Simulation summary

formula, symmetry, case, theory, remark, result
2H-WSe2, P63/mmc, "interstitial Mn, with the pure elements as reservoirs", hybrid DFT (HSE06), a lower state may be missing; a hybrid suits this metal reservoir poorly; not checked against measurements, formation energy for E_F in the middle of the band gap 1.30 eV; defect charge state q (E_F at midgap) 2 e; formation energy at the VBM for charge state +2 -0.21 eV; formation energy at the VBM for charge state +1 0.81 eV
rutile O2Sn, P42/mnm, "Pd substituting for Sn, using elemental reference phases for the atomic chemical potentials", rev-vdW-DF2 with HSE06 band edges, not checked against measurements, formation energy for E_F in the middle of the band gap 4.18 eV; defect charge state q (E_F at midgap) 0.00 e
rutile MgF2, P42/mnm, "Sb on Mg's site, with the pure elements as reservoirs", rev-vdW-DF2 with HSE06 band edges, not checked against measurements, formation energy for E_F in the middle of the band gap 6.12 eV; defect charge state q (E_F at midgap) 1 e
Aurivillius-phase Bi2O9SrTa2, Cmc21, "Ga substituting for Bi, using elemental reference phases for the atomic chemical potentials", hybrid DFT (HSE06), not checked against measurements, formation energy for E_F in the middle of the band gap -0.70 eV; defect charge state q (E_F at midgap) 0.00 e; formation energy at the VBM for charge state 0 -0.70 eV
monoclinic HfO2, -, "Rh substituting for Hf, optimal growth conditions for doping, Rh at -0.32 eV and Hf at -8.85 eV on a chemical-potential scale where the pure elements are 0", r2SCAN with HSE06 band edges, not checked against measurements, formation energy for E_F in the middle of the band gap 0.86 eV
HfZrO4, P21, "Mg on Hf's site, an ordered alloy, with the pure elements as reservoirs", hybrid DFT (HSE06), a hybrid suits this metal reservoir poorly; not checked against measurements, formation energy for E_F in the middle of the band gap 4.31 eV; defect charge state q (E_F at midgap) -2 e; formation energy at the VBM for charge state +2 6.54 eV; formation energy at the VBM for charge state 0 7.23 eV; formation energy at the VBM for charge state -2 10.06 eV
ScAl7N8, Cm, "Sb on Al's site, an ordered alloy, on the 2a site with 4 N neighbours at a mean 1.91 Å, in the growth that favours it most, with chemical potentials relative to the elements of 0 eV for Sb and -2.23 eV for Al", r2SCAN with HSE06 band edges, the host itself is unstable; the chemical potentials are unsure; not checked against measurements, formation energy for E_F in the middle of the band gap 3.68 eV
beta-Ga2O3, C2/m, "Hf on Ga's site, on the 4i site with 6 O neighbours at a mean 2.00 Å, with the pure elements as reservoirs", hybrid DFT (HSE06), a hybrid suits this metal reservoir poorly; not checked against measurements, formation energy for E_F in the middle of the band gap -5.08 eV; defect charge state q (E_F at midgap) 1 e; formation energy at the VBM for charge state +1 -7.19 eV